{"formula": "tetragonal Ag₂BeSiTe₄", "sg": "I4̄", "xc": "HSE06", "computed electronic band gap [eV]": 1.7}
{"formula": "monoclinic Sn₅Se₂I₆", "sg": "C2/m", "xc": "G0W0@r2SCAN (with r2SCAN's spin-orbit coupling added)", "computed E_g^dir (G0W0+SOC) [eV]": 2.10, "computed difference between the direct and fundamental band gaps (G0W0+SOC) [eV]": 0.12}